First-principles data

crystal; case; method; remark; ¹⁴N isotropic hyperfine coupling constant [MHz]; ¹⁴N anisotropic hyperfine constant b (A∥ = a + 2b) [MHz]; e²Qq/h (¹⁴N) [MHz]; N↑ − N↓ in the atom's Voronoi cell [electrons]
AlN (aluminum nitride); complex formed by a H interstitial and Sc replacing Al, charge 0, spin 1/2, about Cs symmetry, nucleus: N with 4 Al at 1.88 to 1.91 Å, 2.33 Å from the atom with the most spin; PBEsol on HSE06 geometries; this charge is never the stable one; 6.27; 2.91; 0.07; 0.055